{"compound": "Fe₇Co", "space_group": "Im-3m", "method": "PBEsol", "remark": "doubtful", "density of states within about 0.4 eV of the Fermi level [states/eV per atom]": 0.768}